{"formula": "dipolar dissociation (DD) channel e⁻ + SiH2(OH2) → H⁻ + [SiH(OH2)]⁺ + e⁻ (gas phase)", "xc": "B2GP-PLYP-D3(BJ)//ωB97X-D3(BJ)", "remark": "not checked against measurements", "thermochemical threshold energy at 0 K [eV]": 9.02}
{"formula": "CH3C* ⟶ CH2C* + H* at the Si-terminated (011) facet of PtSi (lattice constants b < a < c)", "xc": "optB88-vdW//rev-vdW-DF2", "remark": "not checked against measurements; the surface itself rearranges", "reaction energy (each species adsorbed separately) [eV]": -0.06}
{"formula": "rutile TiO2 with 1 Ti replaced by In and 1 O by Cl in a supercell of 8 formula units", "case": "lowest-energy arrangement identified, zero stress, space group Cm (No. 8)", "xc": "r2SCAN+rVV10", "remark": "not checked against measurements", "mean bond length of Ti [Å]": 1.930, "shortest bond of Ti [Å]": 1.780, "effective coordination number of Ti": 5.2, "largest displacement of Ti from its ideal site [Å]": 0.39, "mean bond length of In [Å]": 2.162, "shortest bond of In [Å]": 2.145}
{"formula": "CHC(C)O + O → CC(C)O + OH reaction with all species adsorbed on Mo(111)", "xc": "RPBE//rev-vdW-DF2", "remark": "not checked against measurements", "reaction energy (each species adsorbed separately) [eV]": 0.86}
{"formula": "antipolar orthorhombic (Pbca) HfO2 with Mo on 6.25% of the cation sites and compensating vacancies on 3.12% of the cation sites", "case": "stress-free, one quasi-random Hf29Mo2O64 cell", "xc": "HSE06 on r2SCAN+rVV10 geometries", "remark": "not checked against measurements", "calculated band gap (counting any defect levels) [eV]": 3.18}
{"formula": "gas-phase DI channel e⁻ + GaCl(AsH3) → 2e⁻ + Ga(AsH3)⁺ + Cl", "xc": "ωB97M-V//ωB97X-D3(BJ)", "remark": "not checked against measurements", "thermochemical threshold energy at 0 K [eV]": 10.10}
{"formula": "baddeleyite-type HfO2", "case": "As_O, O site surrounded by 3 Hf atoms averaging 2.08 Å away, m_tot(q = +1) = 0 μB, m_tot(q = 0) = 1 μB", "xc": "DD-r2SCAN", "remark": "it has rearranged away from the named sites; one charge is never the lowest (negative U)", "transition level above valence band (+1/0) [eV]": 3.97, "transition level below conduction band (+1/0) [eV]": 2.61}
{"formula": "the reaction Al(Me-amd)* → Al* + Me-amd* on Al/Ni-terminated NiAl(110)", "case": "Me-amd: N,N'-dimethylacetamidinate", "xc": "harmonic transition-state theory on RPBE//rev-vdW-DF2", "remark": "the saddle has no imaginary mode on a rigid slab; DFT didn't follow the whole path", "log10 of the forward rate constant in s⁻¹ (200 °C)": -11.2, "log10 of the forward rate constant in s⁻¹ (300 °C)": -7.5, "log10 of the forward rate constant in s⁻¹ (400 °C)": -4.8, "log10 of the backward rate constant in s⁻¹ (300 °C, per site at unit coverages)": 8.2}
{"formula": "amorphous 3:1:2 indium-gallium-zinc oxide", "case": "O atom (bonded to 3 In and 1 Zn at 2.03 to 2.55 Å), quenched, defect-free, sample ID 1", "xc": "HSE06 on r2SCAN geometries", "remark": "such values missed their lab check; a learned potential made the glass", "quadrupole coupling C_Q of ¹⁷O [MHz]": 1.74}
{"formula": "otherwise passivated Si(001)-(2×1):H surface", "case": "reaction SiH2Br2(g) → SiH2Br* + Br* (dissociative adsorption) at the two atoms of one dimer (bare Si and bare Si), periodic cell with a 2.36 nm² cross section", "xc": "HSE06-D3(BJ)//r2SCAN+rVV10 with a ωB97M-V cluster correction", "remark": "not checked against measurements", "adsorption energy before reaction (negative if bound) [eV]": -0.62, "reaction energy (from the separated reactants to the product) [eV]": -2.70}
{"formula": "OH-terminated amorphous Ta2O5 (4.7 OH nm⁻²)", "case": "reaction O-H* + Hf(NMe2)4 → O-Hf(NMe2)3* + HNMe2 (Hf(NMe2)4 = tetrakis(dimethylamido)hafnium) at a full inhibitor layer of acetylacetone (enol) (bound by Hacac + OH* → C5H7O2* + H2O; 3.1 per nm²), less one molecule per cell,, cell footprint 1.27 nm², gas pressure set to 10 Pa", "xc": "transition-state theory on r2SCAN+rVV10", "remark": "not checked against measurements; one patch of a glass that a learned potential made; other bonds change too; the slab has a lower form; with estimated vibrations", "log10 of the reverse rate constant in s⁻¹ (250 °C)": 8.1, "log10 of the reaction probability per collision (250 °C)": 0.0}
{"formula": "a-InGaZnO4 obtained at a quenching rate of 270 K ps⁻¹", "case": "nearest metal to an H on metal at an O vacancy holding one H (charge -1; with two electrons trapped on metals)", "xc": "DFT (r2SCAN)", "remark": "such values missed their lab check; a learned potential made the glass; most sites may ionize in a larger cell; most sites include a lasting rearrangement of the glass; most sites are probably less stable than at charge +1", "size of the quadrupole coupling C_Q of ⁶⁷Zn (mean over 7 sites where that is Zn) [MHz]": 25.3, "size of the quadrupole coupling C_Q of ⁶⁷Zn (lowest of 7 sites where that is Zn) [MHz]": 16.8, "size of the quadrupole coupling C_Q of ⁶⁷Zn (highest of 7 sites where that is Zn) [MHz]": 43.6, "scatter (1σ) of the size of the quadrupole coupling C_Q of ⁶⁷Zn (over 7 sites where that is Zn) [MHz]": 10.0}
{"formula": "initially bare (10-10) surface of wurtzite ZnO, with 4.5 nm⁻² O each replaced by 2 F", "case": "reaction O(surface) + F2(g) → 2 F(surface) + 1/2 O2(g), lateral cell area of 1.34 nm²", "xc": "HSE06//r2SCAN+rVV10", "remark": "not checked against measurements", "mean reaction energy (from zero up to this coverage) [eV]": -4.64}
{"formula": "α-cristobalite SiO2(101) with 4.9 single silanols per nm²", "case": "reaction O-H* + SiMe(OMe)3 → O-SiMe(OMe)2* + MeOH (first ligand exchange), 1.63 nm² cell", "xc": "HSE06-D3(BJ)//r2SCAN+rVV10", "remark": "r2SCAN+rVV10 missed its lab check on barriers; a higher saddle may lie on the way", "activation barrier (from the adsorbed state) [eV]": 1.24, "transition-state energy (relative to the separated reactants) [eV]": 0.13, "reverse barrier (from the adsorbed products) [eV]": 1.29}
{"formula": "rutile TiO2/ZrO2 (100) superlattice", "case": "1 and 1 cation planes in turn, stress-free, space group Cmc21, the ideal rutile cell's axes", "xc": "r2SCAN+rVV10", "remark": "not checked against measurements", "lattice constant a [Å]": 4.718, "lattice constant b [Å]": 4.718, "lattice constant c [Å]": 3.155, "volume per formula unit [Å³]": 35.10, "largest deviation of a cell angle from 90° [degrees]": 1.6}
{"formula": "*Mo(OH)Cl4 → *MoCl4 + *OH on β-Mo2N(001) (Mo/N-terminated)", "xc": "harmonic transition-state theory on optB88-vdW//rev-vdW-DF2", "remark": "the same calculation in rev-vdW-DF2 missed its lab check on barriers", "log10 of the forward rate constant in s⁻¹ (200 °C)": 4.4, "log10 of the forward rate constant in s⁻¹ (300 °C)": 5.9, "log10 of the forward rate constant in s⁻¹ (400 °C)": 7.0, "log10 of the backward rate constant in s⁻¹ (300 °C, per site at unit coverages)": 1.7}
{"formula": "cyclo[CH(O)CHCHCHCH]_ad → CHCHCHCHCHO_ad on the (111) surface of Cu", "xc": "rev-vdW-DF2", "remark": "not checked against measurements", "reaction energy (each species adsorbed separately) [eV]": 0.16}
{"formula": "an isolated pair of neutral Ar and La atoms", "case": "lowest electronic state found, spin-unrestricted", "xc": "scalar-relativistic MP2", "remark": "unlike r2SCAN's", "net number of unpaired spins (1.2 Å apart)": 3, "net number of unpaired spins (3 Å apart)": 1, "net number of unpaired spins (3.25 Å apart)": 1, "net number of unpaired spins (3.5 Å apart)": 1}
{"formula": "CF2CO adsorbed on the Ru (0001) facet", "xc": "detailed balance with unit sticking on optB88-vdW//rev-vdW-DF2", "remark": "the same calculation in rev-vdW-DF2 missed its lab check on binding energies", "log10 of the desorption rate constant in s⁻¹ (200 °C)": -15.4, "log10 of the desorption rate constant in s⁻¹ (300 °C)": -9.5, "log10 of the desorption rate constant in s⁻¹ (400 °C)": -5.4}
{"formula": "otherwise hydrogen-covered 4H-SiC(000-1)", "case": "reaction N2(g) → N2* (addition to dangling bonds; one N atom bonds to each site) at two neighbouring top atoms (bare C and bare C), 0.98 nm² slab cell", "xc": "r2SCAN+rVV10", "remark": "its electronic state is in doubt", "zero-point correction to the activation barrier (from the adsorbed state) [eV]": 0.00, "zero-point correction to the transition-state energy (relative to the separated reactants) [eV]": 0.01}
{"formula": "adsorbed TaCl4 species on the N-terminated (10-11) facet of ε-phase TaN", "xc": "detailed balance with unit sticking on RPBE//rev-vdW-DF2", "remark": "the same calculation in rev-vdW-DF2 missed its lab check on binding energies", "log10 of the desorption rate constant in s⁻¹ (200 °C)": -15.3, "log10 of the desorption rate constant in s⁻¹ (300 °C)": -9.4, "log10 of the desorption rate constant in s⁻¹ (400 °C)": -5.3}
{"formula": "hydrogenated amorphous silicon carbonitride (a-SiCN:H, 39 at.% H, Si36N22C28H54 cell)", "case": "reaction Si-CH3 + NH3 → Si-NH2 + CH4 of one molecule with one Si-CH3 bond, one representative 1.87 Å Si–C bond, first shell of attacked Si: 1 N + 3 C, of leaving C: 3 H + 1 Si at 105°, 113° and 116° from the bond, values for the reacted structure", "xc": "r2SCAN+rVV10", "remark": "the glass is a bond-switching model", "Bader charge of the attacked Si [e]": 2.97, "Bader charge of the molecule's N [e]": -1.61}
{"formula": "gas-phase silylation Rh(hfac)(CO)2 + Si2H6 → Rh(SiH3)(CO)2 + SiH3OC(CF3)(CHC(CF3)(O))", "case": "hfac: hexafluoroacetylacetonate", "xc": "transition-state theory with Eckart tunneling on ωB97M-V//ωB97X-D3(BJ)", "remark": "not checked against measurements", "log10 of the reaction probability per collision (100 °C, high-pressure limit)": -16.4, "log10 of the reaction probability per collision (200 °C, high-pressure limit)": -14.1, "log10 of the reaction probability per collision (300 °C, high-pressure limit)": -12.6, "log10 of the reaction probability per collision (400 °C, high-pressure limit)": -11.6}
{"formula": "TiAl", "sg": "P4/mmm, no. 123", "case": "free-standing 1.83 nm thick (001) film, indices of the four-atom cell, 9 atomic layers, both faces Al-terminated, 300 K, current along [1-10]", "xc": "PBEsol on rescaled r2SCAN geometries", "remark": "not checked against measurements", "ballistic conductance per width [G₀/nm]": 16.7, "ballistic conductance per cross-sectional area [×10¹⁵ S/m²]": 0.711, "ratio to the bulk's ballistic conductance per area": 0.801, "ratio to the bulk's conductivity (at the same constant relaxation time)": 0.689}